Crystal	Symmetry	Functional	Modulus of elasticity in shear [GPa]	Young modulus [GPa]	expt.
Li4Y2Zr3N7	P-3m1, No. 164	r²SCAN	129	305	-
Mg3MnO4	Pm-3m, No. 221	r2SCAN+U	110	268	-
Sc2WC2N	P63/mmc, No. 194	r²SCAN	135	343	-
LuHfN2	R-3m, No. 166	r²SCAN	179	428	-
LiGa2AsTe2	I-4m2, No. 119	r2SCAN+rVV10	19	50	-
HfTi3W2Al2	Pn-3m	PBEsol	59	158	-
V2O	P42/mnm, No. 136	r²SCAN	112	274	-
Ir2Pt3P10	P21/c, No. 14	r²SCAN	137	335	-
Ag2ZnSiO4	P21/c, No. 14	r²SCAN	23	64	-
Fe2Co	C2/m, No. 12	r²SCAN	107	273	-
LaTe2S	Cmcm, No. 63	PBEsol	25	62	-
In3O4	Fd-3m, No. 227	r²SCAN	36	100	-
Ca3FeN3	P63/m, No. 176	r²SCAN	49	124	-
ZnFeO2	Fdd2	r2SCAN+U	27	76	-
Li3Cd2SiAs	P-4m2, No. 115	r²SCAN	36	87	-
Ta16CuGa7C4	R3m, No. 160	r²SCAN	130	327	-
MgTe2	Pnnm, No. 58	r2SCAN+rVV10	20	52	-
Ba6SnNb4O18	R-3m, No. 166	r²SCAN	66	170	-
LiZrPtIn	F-43m, No. 216	r²SCAN	70	177	-
Sb4As2Te3	P-3m1, No. 164	r2SCAN+rVV10	26	65	-
Ti2O3	Pbcn, No. 60	r2SCAN+U	89	235	Ti2O3 (R-3c): shear modulus = 94.5 GPa
Co3Te8	R-3, No. 148	r2SCAN+rVV10	48	115	-
Ca3Y2As3	P63/mcm, No. 193	r²SCAN	32	81	-
GaVO4	C2/m, No. 12	r2SCAN+U	65	171	-